Computed values

- an O vacancy with added NH near the interface of amorphous HfO2 on amorphous SiO2, 1.2 Å into the amorphous HfO2 from interface 1: r2SCAN meta-GGA (remark: one site in one model; not checked against measurements) binding energy (positive if bound) relative to a free NH radical (charge 0 before and after) 7.05 eV, binding energy (positive if bound) relative to a free NH radical (Fermi level at the CBM of amorphous HfO2) 7.05 eV
- O vacancy with added NH near the interface of SiO2 on Si(001) (model 2), 5.2 Å into the a-SiO2 from interface 1: HISS (remark: one site in one model; not checked against measurements) binding energy (positive if bound) relative to a free NH radical (charge 0 before and after) 7.00 eV, binding energy (positive if bound) relative to a free NH radical (Fermi level at the VBM of Si) 7.00 eV, binding energy (positive if bound) relative to a free NH radical (Fermi level at mid-gap of Si) 7.00 eV, binding energy (positive if bound) relative to a free NH radical (Fermi level at the CBM of Si) 7.00 eV
- an O vacancy with added NH near the interface of amorphous HfO2 on amorphous InGa3Zn2O8, 0.2 Å into the amorphous HfO2 from interface 1: r2SCAN meta-GGA (remark: one site in one model; includes a wider rearrangement of the stack; a lower structure may be missing; the passivant doesn't stay bonded at the defect; not checked against measurements) binding energy (positive if bound) relative to a free NH radical (Fermi level at the VBM of amorphous InGa3Zn2O8) 7.52 eV
- an O vacancy with added NH near the interface of amorphous ZrO2 on amorphous Al2O3, 0.1 Å into the amorphous Al2O3 from interface 1: HISS (remark: one site in one model; includes a wider rearrangement of the stack; a lower structure may be missing; not checked against measurements) binding energy (positive if bound) relative to a free NH radical (charge +2 before and after) 1.83 eV, binding energy (positive if bound) relative to a free NH radical (Fermi level at the VBM of amorphous ZrO2) 1.83 eV, binding energy (positive if bound) relative to a free NH radical (Fermi level at mid-gap of amorphous ZrO2) 3.45 eV